DFT results

Ti2Pt3Pd3 (P63/mmc), neutral Pt-on-Pd antisite, 48-atom cell, from the pure elements by PBEsol → energy of formation -0.21 eV